When rhombohedral Pd4Ga3Ge (R3) is calculated with HSE06, the density of states within about 0.4 eV of the Fermi energy is 0.189 states/eV per atom.
We ran rMS-RPBEl on the (010) facet of orthorhombic Ti3VO8 (Immm) (film thickness 9.7 Å) and found that its E_vac − E_CBM is 5.81 eV.
We ran optB88-vdW on the neutral point defect V(Zr) in rhombohedral NiZrF6 (R-3) (32-atom simulation cell) (remark: doubtful) and found that its total magnetic moment per cell is 6 μ_B and its largest single-site spin moment (m_max) is 1.779 μ_B.
We ran GAM on the (100) facet of tetragonal CeTiGe (P4/nmm) (film thickness 8.0 Å) and found that its density of states within about 0.2 eV of the Fermi energy is 2.909 states/eV per atom, its degree of spin polarisation around EF is 65.07 % and its largest single-site spin moment (m_max) is 1.414 μ_B.
We ran r2SCAN+D3(BJ) on the point defect Zr(Nb) (site 2 of 2) in triclinic niobium trisulphide (Zr doping level: 25%) and found that its length of lattice vector a is 5.020 angstrom, its unit cell dimension b is 6.835 angstrom, its unit-cell parameter c is 9.135 angstrom, its ⟨dNN⟩ (dopant site, 8-fold coordination) is 2.624 angstrom and its atomic volume change ΔΩ/Ω0 is 1.952 %.
We ran PBEsol on the point defect Cu(Ta) in L12 TaCo3 (1-in-8 replacement) and found that its density of states within about 0.4 eV of the Fermi energy is 1.152 states/eV per atom, its degree of spin polarisation around EF is -35.64 %, its total magnetic moment per cell is 15.45 μ_B and its largest single-site spin moment (m_max) is 0.911 μ_B.
We ran r2SCAN+rVV10+SOC on the (10-10) facet of trigonal Ba6Pt2Au (P-31m) (film thickness 6.8 Å) (remark: doubtful: it includes the strain energy of another functional's geometry) and found that its E_surf is 0.62 J/m².
When the (001) facet of tetragonal Pd4Te (P-421c) (film thickness 11.5 Å) is calculated with r2SCAN, the work function is 4.71 eV.
When the neutral point defect V(P) in orthorhombic B3N2P (C222) (72-atom simulation cell) is calculated with vdW-DF-cx, the total magnetic moment per cell is 0.999 μ_B and the largest single-site spin moment (m_max) is 0.140 μ_B.
We ran r2SCAN on the (100) facet of monoclinic RbCuO2 (C2/c) (film thickness 9.6 Å) and found that its ⟨dNN⟩ is 2.073 angstrom, its height difference between the highest and lowest nuclei in the film is 8.555 angstrom and its min. internuclear distance is 1.817 angstrom.
We ran LDA on a thin film exposing the (110) face of Cr4Al (approximately 9 Å thick, {310} in cubic notation, with manganese replacing the outermost chromium) (remark: doubtful) and found that its computed band-gap energy is 0.00 eV.
When tetragonal AgCuZn2 (I-4m2) is calculated with HSE06, the density of states within about 0.2 eV of the Fermi energy is 0.203 states/eV per atom and the average Fermi velocity is 13.85 10⁵ m/s.